Computed values

formula & case & theory & remark & surface binding energy of the adsorbate, E_b (negative if bound) [eV] \\
\hline
(CH₃)₃CNH₂ adsorbed on the (111) face of rhodium with an existing adlayer of 1.9 acac/nm² & 1.57 nm² cell, acac: acetylacetonate & optB88-vdW//rev-vdW-DF2 & the same calculation in rev-vdW-DF2 missed its lab check on clean surfaces & -1.48 \\
NbF₅/Si-terminated NbSi₂(10-12) with an I precoverage of 5.2 nm⁻² & 1.53 nm² of surface per periodic cell & RPBE//rev-vdW-DF2 & the same calculation in rev-vdW-DF2 missed its lab check on clean surfaces & 0.17 \\